Computed values

crystal & case & method & remark & result \\
\hline
SiO2 (amorphous, dried, strained and exposed Si, free OH: 1.4/nm²) & O atom (in C5HF6O2; bonded to C, and to Si of the surface) of reacted hexafluoroacetylacetone (enol) (split into C5HF6O2 (on Si) and H (on O)), adsorbed at an areal density of 0.69/nm² & r2SCAN ΔSCF on r2SCAN+rVV10 geometries & its lab check passed, but had no case like this; one small patch, and a learned potential made the glass; the surface is metastable, as it has a lower form; other products may be lower & O 1s binding energy (referenced to the vacuum level of the adsorbate-free surface, calibrated to one measured line) 539.43 eV; O 1s binding energy shift relative to the substrate peak 1.26 eV; initial-state contribution to the O 1s core-level shift relative to the substrate peak 1.37 eV; final-state (screening) contribution to the O 1s binding energy shift from the substrate line -0.11 eV \\
bare amorphous InGaZnO4 & surface O atom (bonded to 2 Ga, and to Zn of the adsorbate; 0.4 Å below the adsorbate-free surface's top heavy atom) beside intact adsorbed ZnEt2, coverage 0.86 per nm² & PBEsol ΔSCF on r2SCAN+rVV10 geometries & its lab check passed, but had no case like this; one small patch, and a learned potential made the glass; at best metastable, as a reacted form is lower & O 1s binding energy (referenced to the vacuum level of the adsorbate-free surface, calibrated to one measured line) 536.56 eV; O 1s binding energy shift relative to the substrate peak 0.48 eV \\
bare Ir(111) & O atom (in C4O4W; bonded to C; O-C 1.15 Å; one of 3 alike) of reacted W(CO)6 (split into C4O4W (on Ir) and 2 × CO (on Ir)), coverage 0.98 per nm² & RPBE ΔSCF on r2SCAN+rVV10 geometries & its lab check passed, but had no case like this; other products may be lower & binding energy of the O 1s photoemission line (zero at the Fermi level, calibrated using one measured line) 531.67 eV \\
(110)-oriented GaAs whose outermost Ga atoms each carry one OH and whose outermost As atoms each carry one H & surface O atom (bonded to H and Ga, and to Hf of the adsorbate; level with the adsorbate-free surface's top heavy atom) beside the adsorbed product of the step O-H* + HfCl4 → O-HfCl3* + HCl, adsorbed at an areal density of 0.74/nm² & PBEsol ΔSCF on r2SCAN+rVV10 geometries & its lab check passed, but had no case like this; the surface is metastable, as it has a lower form; the product may have lower forms & O 1s binding energy (referenced to the vacuum level of the adsorbate-free surface, calibrated to one measured line) 536.65 eV \\
bare α-Al2O3(0001) & surface O atom (bonded to 3 Al, and to Si of the adsorbate; 0.1 Å above the adsorbate-free surface's top heavy atom) beside the adsorbed product of the step SiMe3(NMe2) → SiMe3* + NMe2*, coverage 0.73 per nm² & HSE06 ΔSCF on r2SCAN+rVV10 geometries & its lab check passed, but had no case like this; the product may have lower forms & O 1s binding energy (referenced to the vacuum level of the adsorbate-free surface, calibrated to one measured line) 536.48 eV; O 1s binding energy shift relative to the substrate peak 1.24 eV \\
clean Mo(110) & O atom (in CO; bonded to C, and to 2 Mo of the surface) of the adsorbed product of the step CoCp(CO)2 → Co(C5H5)(CO)* + CO*, adsorbed at an areal density of 0.89/nm² & PBEsol ΔSCF on r2SCAN+rVV10 geometries & its lab check passed, but had no case like this; the product may have lower forms & binding energy of the O 1s photoemission line (zero at the Fermi level, calibrated using one measured line) 531.85 eV \\
hydroxylated monoclinic HfO2(-111), with 2.3 terminal OH and 2.3 bridging OH per nm² & O atom (in C2H7HfO3; bonded to H and Hf) of the adsorbed product of the step O-Hf(OMe)3* + H2O → O-Hf(OH)(OMe)2* + MeOH (earlier: Hf(OMe)4 monomer binds at O-H and loses OMe as MeOH), coverage 0.76 per nm² & r2SCAN ΔSCF on r2SCAN+rVV10 geometries & its lab check passed, but had no case like this; the product may have lower forms & O 1s binding energy (referenced to the vacuum level of the adsorbate-free surface, calibrated to one measured line) 537.03 eV; O 1s binding energy shift relative to the substrate peak 1.83 eV; initial-state contribution to the O 1s core-level shift relative to the substrate peak 0.35 eV; final-state (screening) contribution to the O 1s binding energy shift from the substrate line 1.48 eV \\
O-enriched TiN(001)/monoclinic HfO2(010)/TiN(001) heterostructure (O excess of 3.7 nm⁻²) & O atom (bonded to 1 Si at 1.67 Å and 2 Hf at 2.11 to 2.28 Å; bonded to the added Si; 2.0 Å into the monoclinic HfO2(010) from the electrode's outer plane) at Si on Ti's site (0.4 Å outside the electrode's outer plane) in a stack & r2SCAN ΔSCF & atoms' shifts narrowly missed their lab check; one small model of the interface; the oxide's binding energies are probably too high & oxygen 1s photoelectron binding energy E_b below the Fermi level, calibrated to one experimental reference line 531.49 eV \\
hydroxylated bixbyite In2O3(111), with 3.4 bridging OH per nm² & surface O atom (bonded to H and 2 In; level with the surface's top heavy atom; one of 3 alike) & HSE06 ΔSCF on r2SCAN+rVV10 geometries & - & E_B(O 1s) (E_vac = 0, calibrated to one experimental line) 535.34 eV; O 1s binding energy shift relative to the substrate peak 1.52 eV \\
metal–insulator–metal stack of o-Hf0.5Zr0.5O2 and two W(001) contacts, enriched in oxygen by 6.0 atoms per nm² & O atom (bonded to 1 W at 1.85 Å and 1 Hf at 1.95 Å with an angle of 127°; 2.7 Å from the defect's centre; 1.5 Å into the orthorhombic Hf0.5Zr0.5O2 from the electrode's outer plane that the polarization points away from) at F on O's site (1.9 Å into the orthorhombic Hf0.5Zr0.5O2 from the electrode's outer plane that the polarization points away from) in a stack & r2SCAN ΔSCF & atoms' shifts narrowly missed their lab check; one small model of the interface; the stack has a lower, rebuilt form; the oxide's binding energies are probably too high & oxygen 1s photoelectron binding energy E_b below the Fermi level, calibrated to one experimental reference line 530.30 eV \\
AlN(0001) surface with 3/4 of the topmost Al atoms terminated by OH and the remaining 1/4 by H2O & surface O atom (bonded to 2 H and Al; donating an H bond to Cl, donating an H bond to O; level with the adsorbate-free surface's top heavy atom) beside intact adsorbed HfCl4, adsorbed at an areal density of 1.00/nm² & HSE06 ΔSCF on r2SCAN+rVV10 geometries & its lab check passed, but had no case like this; the slab has an unscreened polarization field; the surface is metastable, as it has a lower form; the slab's own field lowers the top's lines by roughly 0.55 eV against the substrate's; at best metastable, as a reacted form is lower; a bond of the surface opens & O 1s binding energy (referenced to the vacuum level of the adsorbate-free surface, calibrated to one measured line) 537.74 eV \\
gaseous triethoxyphosphine (P(OEt)3) & O atom (bonded to C and P; one of 3 alike), isolated-molecule calculation & HSE06 ΔSCF on r2SCAN+rVV10 geometries & - & E_B(O 1s) (E_vac = 0, calibrated to one experimental line) 537.71 eV; XPS chemical shift of O 1s vs. O bonded to 2 H in H2O(g) -2.19 eV \\
hydroxylated m-ZrO2(-111) at a bridging OH coverage of 4.5 nm⁻² & surface O atom (bonded to 3 Zr; 1.2 Å below the surface's top heavy atom; one of 9 alike) & PBEsol ΔSCF on r2SCAN+rVV10 geometries & its lab check passed, but had no case like this & E_B(O 1s) (E_vac = 0, calibrated to one experimental line) 534.26 eV; O 1s binding energy shift relative to the substrate peak -0.56 eV \\
O-terminated TiN(111) (1 ML of O on the sites of the next N layer, with H on one third of the O atoms) & O atom (bonded to 2 O, and to Ti of the surface) of intact adsorbed O3, adsorbed at an areal density of 1.08/nm² & RPBE ΔSCF on r2SCAN+rVV10 geometries & its lab check passed, but had no case like this; an idealized termination; at best metastable, as a reacted form is lower; a bond of the surface opens & binding energy of the O 1s photoemission line (zero at the Fermi level, calibrated using one measured line) 533.95 eV \\
clean Rh(111) & O atom (bonded to 3 Rh of the surface) of reacted N2O (split into N2 (on Rh) and O (on Rh)), adsorbed at an areal density of 1.01/nm² & PBEsol ΔSCF on r2SCAN+rVV10 geometries & other products may be lower & binding energy of the O 1s photoemission line (zero at the Fermi level, calibrated using one measured line) 530.15 eV \\
gaseous butylphosphonic acid (BuPO3H2) & O atom (bonded to H and P; one of 2 alike), isolated molecule & RPBE ΔSCF on r2SCAN+rVV10 geometries & - & E_B(O 1s) (E_vac = 0, calibrated to one experimental line) 539.29 eV; XPS chemical shift of O 1s vs. O bonded to 2 H in H2O(g) -0.61 eV \\